r²SCAN+rVV10 predicts that amorphous Si60H21N19 at 2.312 g/cm³ (remark: a learned potential made the glass; this method failed its lab check; its conductivities tend to be low) has a Allen-Feldman thermal conductivity (100 K) of 0.364 W/(m K), a Allen-Feldman thermal conductivity (150 K) of 0.494 W/(m K), a Allen-Feldman thermal conductivity (200 K) of 0.575 W/(m K), a Allen-Feldman thermal conductivity (250 K) of 0.627 W/(m K), a Allen-Feldman thermal conductivity (400 K) of 0.702 W/(m K) and a Allen-Feldman thermal conductivity (500 K) of 0.724 W/(m K). r²SCAN+rVV10 gives amorphous Si65Sr20B15 oxynitride with 47% N (remark: a learned potential made the glass) a harmonic heat capacity (100 K) of 0.225 J/(g K), a harmonic heat capacity (150 K) of 0.347 J/(g K), a harmonic heat capacity (200 K) of 0.452 J/(g K), a harmonic heat capacity (250 K) of 0.541 J/(g K), a harmonic heat capacity (300 K) of 0.616 J/(g K) and a harmonic heat capacity (400 K) of 0.730 J/(g K). r²SCAN with HSE06's shift gives Se-Te-Sb-Ge glass (26 at.% Te, 24 at.% Sb and 20 at.% Ge, balance Se) (remark: a learned potential made the glass; this method failed a lab check: Tauc gap, between like materials) a calculated Tauc gap of 0.780 eV. r²SCAN gives amorphous Si68Nb27La5 oxide (remark: a learned potential made the glass) a static dielectric constant of 6.892. r²SCAN+rVV10 gives Si3N2OH4 glass (ρ = 2.102 g/cm³) (remark: a learned potential made the glass) a harmonic heat capacity (500 K) of 1.25 J/(g K) and a harmonic heat capacity (600 K) of 1.36 J/(g K). a learned potential predicts that amorphous Ge22Sb15Te63 has a density of 5.644 g/cm³, a number density of 29.653 atoms/nm³ and a mean coordination of 2.974. HSE gives a boron-on-silicon substitution (B(Si)) in HfSiO4 glass (remark: this method failed its lab check; a learned potential made the glass) a standard deviation over sites of the transition level above valence band (0/-1) of 0.33 eV. r²SCAN+rVV10 gives Se-Ge-Sb glass (23 at.% Ge and 23 at.% Sb, balance Se) (remark: a learned potential made the glass; this method failed its lab check; its conductivities tend to be low) a Allen-Feldman thermal conductivity at 300 K of 0.160 W/(m K) and a thermal diffusivity at 300 K of 0.118 mm²/s.